First-principles data

* diamond cubic Si in Fd-3m, B–N complex (B(Si)–N(Si)), charge -1, spin 1/2, about C3v symmetry, nucleus: Si with 4 Si at 2.36 Å, 5.59 Å from the atom with the most spin, mean of 3 alike: PBEsol on HSE06 geometries (remark: sensitive to the k-mesh; the isotropic part lacks core polarization) isotropic ²⁹Si hyperfine coupling a -23.6 MHz, axial ²⁹Si hyperfine coupling b (A∥ = a + 2b) -1.04 MHz